Computed values

When CdBeSeTe (P3m1) is calculated with r²SCAN, the volume is 25.7 Å³ per atom.
When AgInBi (Imm2, orthorhombic) is calculated with PBE+D3(BJ), the volume is 24.4 Å³ per atom.
We ran PET-OMat-S (machine-learned potential) on TiFe6Si6 (P6/mmm, hexagonal) and found that its shear modulus (Hill average) is 89.88 GPa, its Young's modulus (Hill average) is 230.8 GPa, its elastic constant C11 is 273.4 GPa, its elastic constant C12 is 156.9 GPa, its elastic constant C13 is 93.03 GPa and its elastic constant C33 is 372.1 GPa.
We ran GGA-PBEsol on SnSiO4 (Cmmm) (-0.8% uniaxial strain along [100]) (remark: without LO-TO splitting) and found that its highest zone-center phonon is 834 cm⁻¹.
We ran GW (G₀W₀@PBE) on Bi2O2Se (I4/mmm, tetragonal) (-1.6% [001] uniaxial strain) and found that its calculated smallest direct gap is 2.036 eV.
We ran GGA-PBE on Sc5Al2N7 (C2/m, monoclinic) and found that its formation energy is -1.70 eV per atom.
We ran GGA-PBEsol on a sheet of HfVSe2Te2 (+2% uniaxial strain along a shortest lattice vector, other dimensions held) and found that its magnetic moment is 0.23 μB per atom.
We ran MACE-MPA-0 (machine-learned potential) on W3Mo2CrN6 (C2/m, monoclinic) and found that its shear modulus (Hill average) is 188.9 GPa, its Young's modulus (Hill average) is 490.4 GPa, its Poisson's ratio (Hill average) is 0.298, its longitudinal speed of sound in a polycrystal is 7.256 km/s, its transverse speed of sound in a polycrystal is 3.893 km/s and its elastic Debye temperature is 605.5 K.